First-principles data

TiSiC2 in P63mc, #186, under 10 GPa | LDA | theoretical band gap 0.91 eV
TaNbPt2Pd8 in C2/m, #12, under uniaxial strain of +3% in the [100] direction | r²SCAN | theoretical band gap 0.00 eV
Lu3CuO6 in P-1, #2 | HSE | theoretical band gap 2.02 eV
Zr5Si in R32, #155, in the Ti5Si lattice | r²SCAN+D3(BJ)-ATM | theoretical band gap 0.00 eV